crystal; symmetry; system; theory; remark; result
Zn2SnSe4; #121; Sb_Sn, 1/5 substitution; r²SCAN0; -; "calculated gap between filled and empty levels 1.483 eV; net spin moment of the cell 1 μB; largest spin moment on one atom 0.157 μB"
Pd8As2P; P-1; neutral Pd vacancy (11-fold site), 33-atom cell; r²SCAN; -; largest shift of a host atom 0.523 Å
(001) KAuS3 surface; #15; 13.8 Å thick; WC; doubtful: it includes the strain energy of another functional's geometry; surface energy 0.07 J/m2
Ti2IrRh9; #123; neutral V_Ti, 48-atom simulation cell; HISS; -; density of states within about 0.4 eV of the Fermi level 0.540 states/eV per atom
CaNi4Sn6; #121; -; PBEsol; -; lowest optical phonon at the zone centre (negative if imaginary) 46.98 cm⁻¹
(010) PbTiO3 surface; #12; 3.8 Å thick; r²SCAN; -; "mean distance to the nearest neighbour 1.918 Å; distance between the film's outermost nuclei 2.904 Å; shortest distance between two atoms 1.822 Å"
(10-10) HfPd3Al2 surface; #164; 3.8 Å thick; HSE06; -; calculated band gap 0.00 eV
γ′-NbCo3; -; -; HSE06; -; density of states within about 0.4 eV of the Fermi level 0.414 states/eV per atom
(100) RhGa3 surface; #136; 12.9 Å thick; PBEsol; -; surface energy 1.54 J/m2
CaInGaF6; #149; Mg_In, 25% Mg substitution; r²SCAN; doubtful: the result may have an error that comes from the set-up or the analysis; largest spin moment on one atom 0.170 μB
Hf2Zn2Ga; #127; -; BEEF-vdW; -; density of states within about 0.4 eV of the Fermi level 0.482 states/eV per atom
Co9PdB4P2; C2/m; far pair; r²SCAN; -; "lattice constant a 7.690 Å; lattice constant b 10.20 Å; lattice constant c 7.689 Å; shortest distance between the two Pd atoms 5.437 Å"
(10-10) UNi2 surface; #194; 4.2 Å thick; PBEsol; -; work function 3.67 eV
Pt3PdNi4; #99; Cu_Ni (site 2 of 4), 6.25% Cu substitution; PBEsol; -; "density of states within about 0.4 eV of the Fermi level 1.475 states/eV per atom; spin polarisation near the Fermi level -37.54 %; net spin moment of the cell 15.71 μB; largest spin moment on one atom 0.828 μB"
Pm2O3; P-3m1; neutral O interstitial, 30-atom cell, Pm-rich; PBEsol; -; defect formation energy 6.87 eV
NiRe2O8; #164; -; r²SCAN+rVV10; -; energy of formation -1.66 eV/atom